PBEsol on rescaled r2SCAN geometries gives B bound to a monovacancy in elemental ruthenium (Ru) (space group P63/mmc) (B adjacent to 8 Ru) (remark: not checked against measurements) an interstitial B–vacancy binding energy without zero-point correction (positive = attractive) of 2.07 eV and a trapping energy of interstitial boron at the vacancy (positive if trapping is favourable, including r2SCAN zero-point energy) of 2.16 eV.
HSE06 on r2SCAN geometries gives an O atom (bonded to 2 In and 2 Ga; to 1 In and 2 Ga without the defect; 2.35 Å from the defect) at interstitial H (charge -1; as H on metal; nearest metals Ga at 1.7 Å, In at 2.0 Å, Ga at 3.3 Å, In at 3.3 Å and In at 3.4 Å) in amorphous In-Ga oxide (In:Ga = 1:1) (remark: such values missed their lab check; a learned potential made the glass; usually not the lowest form at this charge) a NQCC C_Q for ¹⁷O of 2.84 MHz.
harmonic transition-state theory on r2SCAN+rVV10//rev-vdW-DF2 gives the loss of one F atom from adsorbed CFO to the Mo(110) surface, leaving CO* and F* (remark: the same calculation in rev-vdW-DF2 missed its lab check on barriers) a log10 of the forward rate coefficient in s⁻¹ at 200 °C of 10.5, a log10 of the forward rate coefficient in s⁻¹ at 300 °C of 10.9, a log10 of the forward rate coefficient in s⁻¹ at 400 °C of 11.2 and a lg(k_rev/s⁻¹) at 300 °C, site-normalised, unit coverages of -2.3.
RPBE on rescaled r2SCAN geometries predicts that a free-standing 0.22 nm thick (0001) film of NbSi2 (space group P6222) (1 atomic layer) (remark: this method missed its lab check on elements' work functions) has a work function Φ of 4.72 eV.
r²SCAN predicts that interstitial F in NbAl3 (space group I4/mmm) (most stable site, F next to 2 Al and 1 Nb, F taken from HF with release of H2) (remark: not checked against measurements) has a heat of solution without zero-point correction of 2.12 eV and a dissolution energy including zero-point vibrational energy of 2.08 eV.
HSE06 on r2SCAN geometries predicts that an O atom (bonded to 1 In, 2 Ga and 1 Zn; 3.34 Å from the defect) at interstitial H (charge +1; as a hydroxyl; nearest metals Ga at 2.3 Å, Zn at 2.6 Å, Zn at 2.7 Å, Ga at 2.9 Å and In at 3.1 Å) in amorphous InGaZnO4 of low density (5.53 g/cm³) (remark: such values missed their lab check; a learned potential made the glass) has a NQCC C_Q for ¹⁷O of 3.01 MHz.
transition-state theory on HSE06-D3(BJ)//r2SCAN+rVV10 predicts that (cyclopentadienyl)tris(dimethylamido)hafnium adsorbed on a full inhibitor layer of butanoic acid (bound by nPrCOOH + OH* → C4H7O2* + H2O; 3.4 per nm²), less one molecule per cell, on amorphous SiO2 surface with an OH density of 4.1 nm⁻² (surface cell area 1.45 nm²) (remark: not checked against measurements; one patch of a glass that a learned potential made; the slab has a lower form; with estimated vibrations) has an activation energy of non-dissociative desorption at 250 °C (Arrhenius) of 1.09 eV, a log10(k_des/s⁻¹) for molecular desorption at 150 °C of 6.1, a log10(k_des/s⁻¹) for molecular desorption at 250 °C of 8.6 and a log10(k_des/s⁻¹) for molecular desorption at 350 °C of 10.3.
PBEsol on HSE06 geometries predicts that a Si dangling bond (backed by three Si) (charge -1; 0.2 Å into the Si from the Si/SiO2 interface at the channel's lower face; nearest its centre are Si at 0.0 Å, Si at 2.4 Å and Si at 2.4 Å) in a stack of HfO2/nitrided SiO2 on Si(001) (remark: atoms' shifts narrowly missed their lab check; one small model of the interface) has a defect-induced Si 2p core-level binding energy shift (initial-state approximation, mean of 2 atoms at 3.7 Å from the defect centre) of -0.35 eV, an initial-state O 1s XPS shift produced by the defect at a single atomic site 3.8 Å from its center of -0.11 eV, an initial-state Si 2p XPS shift produced by the defect at a single atomic site 3.8 Å from its center of -0.34 eV, a defect-induced Si 2p core-level binding energy shift (initial-state approximation, mean of 3 atoms at 3.9 Å from the defect centre) of -0.32 eV and an initial-state O 1s XPS shift produced by the defect at a single atomic site 4.0 Å from its center of -0.30 eV.
r2SCAN ΔSCF on r2SCAN+rVV10 geometries predicts that an O atom (in ClMoO2; bonded to Mo) of the adsorbed product of the step O-H* + MoO2Cl2 → O-MoO2Cl* + HCl on hydroxylated (0001) slab of hexagonal La2O3 (OH coverage: 10.0 nm⁻²) (adsorption density 0.83 nm⁻²) (remark: not checked against measurements; one of several forms of this termination; the surface is metastable, as it has a lower form; the product may have lower forms) has an initial-state contribution to the O 1s core-level shift relative to O bonded to Mo in gas-phase MoO2Cl2 of -2.46 eV.
PBEsol ΔSCF on r2SCAN geometries gives the N-P pair (N(i)–P(N)) in gallium mononitride (GaN) (charge -1, atom: P with 1 N at 1.69 Å and 3 Ga at 2.14 to 2.40 Å, part of the defect) (remark: such values missed their lab check, which had only other elements) a P 2p binding energy minus that of phosphorus substituting for gallium in charge state +2 of -6.17 eV.
transition-state theory with Eckart tunneling on ωB97M-V//ωB97X-D3(BJ) (ωB97X-V for some structures) gives the gas-phase ligand exchange WCl6 + BH3 → WHCl5 + BH2Cl (remark: not checked against measurements; one step's saddle wasn't found in DFT) a log10 of the high-pressure-limit rate constant (cm³ molecule⁻¹ s⁻¹) at 100 °C of -15.2, a log10 of the high-pressure-limit rate constant (cm³ molecule⁻¹ s⁻¹) at 200 °C of -14.5, a log10 of the high-pressure-limit rate constant (cm³ molecule⁻¹ s⁻¹) at 300 °C of -14.0 and a log10 of the high-pressure-limit rate constant (cm³ molecule⁻¹ s⁻¹) at 400 °C of -13.7.
PBEsol gives rutile-structured TiO2 with 2 aluminum substituted for titanium and 1 missing oxygen atom per 16 formula units (lowest arrangement found, (110) film at -1% biaxial strain, space group Fmm2, the ideal rutile cell's axes a ≤ b) (remark: the same calculation in r2SCAN+rVV10 missed its lab check; the rutile cell can't hold a distortion that may lower it; functionals disagree on how polar it is; for one orientation of the dopants; the cell is polar, so this may be a frozen ferroelectric's response; r2SCAN+rVV10 missed a lab check of how strain shifts anatase's soft mode; undoped rutile TiO2 comes out much too soft) an ω_soft (E ∥ a) of 91 cm^-1, a soft TO mode frequency for E ∥ b of 91 cm^-1, a frequency of the soft mode polarized along c of 50 cm^-1, a soft-mode fraction of the ionic dielectric constant along a of 0.33, a relative weight of the soft mode in the phonon part of the permittivity (E ∥ b) of 0.33 and a fraction of the c-axis ionic permittivity due to the soft mode of 0.69.